DFT results

Calculations on GeHf2O8Si (space group #115) (+1% (001) biaxial strain) with mBJ yield an average electron effective mass of 0.70 m₀.